Sn2Si2Ge in Cm by DFT (PBEsol) → heat of formation 0.09 eV per atom
In2PSb in C2/m by RPA@r2SCAN (remark: doubtful: it includes the strain energy of another functional's geometry) → heat of formation -0.03 eV per atom
SrBiF5 in C2/c by DFT-LDA (remark: doubtful: it includes the strain energy of another functional's geometry) → heat of formation -3.28 eV per atom
CuAu2AgIn in P3m1 by DFT (PBEsol) → heat of formation 0.00 eV per atom
Hg6SeTe5 in Pmm2 by HSE06 hybrid DFT → heat of formation -0.28 eV per atom
intermetallic TaPd6Sn in P4/mmm by HSE06 hybrid DFT → heat of formation -0.64 eV per atom
NbTaCN in P6_3mc by MS1 → heat of formation -0.76 eV per atom
scandium zinc silicide ScZn2Si in P4/mmm by HSE06 hybrid DFT (remark: doubtful: it includes the strain energy of another functional's geometry) → heat of formation -0.40 eV per atom
WAl in Cmcm by RPA@r2SCAN (remark: doubtful: it includes the strain energy of another functional's geometry) → heat of formation 0.09 eV per atom
IrCu5 in R32 by DFT-LDA (remark: doubtful: it includes the strain energy of another functional's geometry) → heat of formation 0.10 eV per atom
Ga2Au2P2SbAs in P2 by HSE06 hybrid DFT → heat of formation -0.04 eV per atom
rubidium potassium sodium bromide RbK2NaBr4 in P2/m by r2SCAN meta-GGA → heat of formation -2.00 eV per atom
calcium cobalt ruthenium germanide CaCoRuGe2 in I-4m2 by SCAN (remark: doubtful: it includes the strain energy of another functional's geometry) → heat of formation -0.54 eV per atom
potassium palladium selenide K2PdSe2 in Cmc2_1 by r2SCAN+D3(BJ)-ATM (remark: doubtful: it includes the strain energy of another functional's geometry) → heat of formation -1.05 eV per atom
intermetallic LaAg4 in I4/mmm by HSE06 hybrid DFT → heat of formation -0.19 eV per atom
tungsten indium silicide W2InSi3 in P4mm by PET-OMat-S (machine-learned potential) → heat of formation -0.03 eV per atom
epsilon-W2C by PET-OMat-S (machine-learned potential) → heat of formation -0.04 eV per atom [lab value: W2C (P-3m1): formation enthalpy = -26.4 kJ/mol (298 K)]
SnGeAs2 in Cm by MS1 (remark: doubtful: it includes the strain energy of another functional's geometry) → heat of formation -0.03 eV per atom
beryllium mercury telluride BeHg2Te3 in Cmc2_1 by LAK (remark: doubtful: it includes the strain energy of another functional's geometry) → heat of formation -0.10 eV per atom
Ag2CdSiS4 in I-42m by DFT (PBEsol) → heat of formation -0.47 eV per atom
In5P4Sb in I-4m2 by SCAN (remark: doubtful: it includes the strain energy of another functional's geometry) → heat of formation -0.27 eV per atom
intermetallic Na2HgBi in Cmcm by DFT (PBEsol) → heat of formation -0.26 eV per atom
V4CrMn in P4/mmm by optB86b-vdW → heat of formation -0.17 eV per atom
lead cadmium tin selenide PbCdSn2Se4 in Pmmm by LAK → heat of formation -0.47 eV per atom